Simulation summary

interstitially incorporated P in amorphous Ta₇₅Si₂₅, initial guess: largest voids, structure relaxed, mean across sites / PBEsol on r2SCAN geometries (remark: not checked against measurements; a learned potential made the glass) / solution energy with bulk phosphorus as the reference state: -1.29 eV
the reaction Cu(cod)* → Cu(cyclo[CH2CH2CHCHCH2CHCHCH])* + H* on Al/Cu-terminated θ-CuAl2(101), cod: 1,5-cyclooctadiene / rev-vdW-DF2 (remark: this method puts whole depositions too far uphill) / energy change of the surface reaction, each species adsorbed on its own: 0.07 eV
interstitially incorporated Sn in amorphous W₆₄B₂₀N₁₆, initial guess: largest voids, structure relaxed, mean across sites / DFT (r2SCAN) (remark: this method missed its lab check; a learned potential made the glass; an estimate, as the glass settled further at some sites; a lower path may be missing; other atoms move most in some hops; single hops understate the barrier to diffusion) / dissolution energy at the saddle point of the lowest-barrier hop, relative to bulk Sn: 5.16 eV
Zr in P63/mmc, Bi on Zr's site / DFT (r2SCAN) (remark: not checked against measurements) / E_sol(Bi) vs. bulk Bi: -0.73 eV
N-site dangling bond with two Si back-bonds occupied by Se instead of N, near the Si₂N₂O/Si(001) interface, within non-crystalline Si₂N₂O, 0.4 Å from interface no. 1 / hybrid DFT (HSE06) (remark: one site in one model; one charge is only metastable; this method missed its lab check) / E(+1/0) − EV, with EV of Si: -0.20 eV
wurtzite GaN in P63mc, Ge on Ga's site next to interstitial F, charge +1, spin 1/2, about C1 symmetry, nucleus: Ga with 4 N at 1.95 to 1.97 Å, 2.65 Å from the atom with the most spin / PBEsol on HSE06 geometries (remark: this charge is never the stable one) / ⁶⁹Ga nuclear quadrupole coupling eQV_zz/h: -2.98 MHz / N↑ − N↓ in the atom's Voronoi cell: 0.001 electrons
bare, unpassivated (1̄11) surface of the monoclinic polymorph of HfO₂, surface Hf atom (bonded to 6 O, and to O of the adsorbate; 1.3 Å below the adsorbate-free surface's top heavy atom; one of 2 alike) beside intact adsorbed Si(OEt)4, surface concentration Γ = 0.76 nm⁻² / r2SCAN+rVV10 / Hf-O bond length (min): 2.03 Å / max. Hf-O bond distance: 2.26 Å / bond length between surface Hf and adsorbate O: 2.24 Å
EtSH adsorbed on bare GaSb(110), coverage 0.63 per nm², intact / HSE06-D3//r2SCAN+rVV10 (remark: the same calculation in r2SCAN+rVV10 missed its lab check) / adsorption energy (negative if bound): -1.12 eV